Calculated properties

When a free-standing (10-10) film of 6 cation layers cut from wurtzite (P63mc) ZnO (2×1 cell, bare, doped with 1 In for Zn and 1 N for O per 34 Å² cell, dopants in the outermost cation layer) is calculated with r2SCAN+rVV10 (remark: not checked against measurements), the closest In···N contact distance is 2.06 Å and the mean change in the vectors of bonds distant from the dopant sites is 0.00 Å.